Simulation summary

Compound & Space group & Theory & Theoretical band gap [eV] \\
\hline
Cu2 Ga2 Se3 Te1 & C2, No. 5 & HSE06 & 1.4 \\
Ca1 In2 Sb2 & P63/mmc, No. 194 & r2SCAN+rVV10 & 0.0 \\
Cu2 In2 Mg1 S5 & Cm, No. 8 & HSE06 & 1.3 \\
Cs2AgGaF6 & Fm-3m & HSE06+D3 & 4.9 \\